DFT results

[r²SCAN] A-La2O3, Ge substituting for La (Ge_La), net charge -3 e (remark: such values missed their lab check, which had only other elements): La 3d binding energy shift relative to defect-free bulk in the initial-state approximation (single atom 5.7 Å from the defect centre) = -0.62 eV, La 3d binding energy shift relative to defect-free bulk in the initial-state approximation (single atom 5.8 Å from the defect centre) = -0.59 eV